With r2SCAN meta-GGA, we obtain for tetragonal CaSi8Y3 in No. 115 a formation enthalpy of -0.5 eV atom⁻¹.